Simulation summary

| compound | space group | system | functional | remark | average volume per atom [Å³/atom] |
|---|---|---|---|---|---|
| tetragonal TaCo$_{5}$Al$_{4}$ | P4/mmm, no. 123 | 12 GPa | PET-OMat-S (machine-learned potential) | - | 11.4 |
| rhombohedral Ta$_{7}$Cu$_{6}$ | R$\bar{3}$m, no. 166 | - | r2SCAN | - | 14.9 |
| monoclinic BaFe$_{2}$N$_{4}$O$_{14}$ | C2/c, no. 15 | - | PBEsol | - | 13.3 |
| rhombohedral SrMg$_{2}$Au$_{2}$Al$_{2}$ | R$\bar{3}$m, no. 166 | - | r2SCAN | - | 22.5 |
| orthorhombic MoAu$_{5}$ | Cmmm, no. 65 | - | SevenNet-l3i5 (machine-learned potential) | not the ground state | 18.0 |
| orthorhombic ordered Hf$_{0.25}$Ti$_{0.75}$O$_{2}$ | Immm, no. 71 | - | r2SCAN+D3(BJ)-ATM | - | 10.9 |
| orthorhombic CoNi$_{3}$Si$_{8}$ | Cmmm, no. 65 | +2.25% equibiaxial strain in (010) | SevenNet-l3i5 (machine-learned potential) | - | 13.3 |
| cubic NaBa$_{2}$O$_{6}$Br | Fm$\bar{3}$m, no. 225 | - | PBEsol | - | 13.5 |
| tetragonal TaMnPd$_{2}$ | I4/mmm, no. 139 | - | PBEsol | not the ground state | 14.5 |
| trigonal Pb$_{2}$BO$_{3}$Br | P321, no. 150 | - | PBEsol | - | 20.3 |
| monoclinic ordered CaSi$_{0.25}$Ge$_{0.75}$ | Cm, no. 8 | - | r2SCAN | - | 24.4 |
| MgGa2SnN4 | Amm2 | - | r2SCAN | - | 12.7 |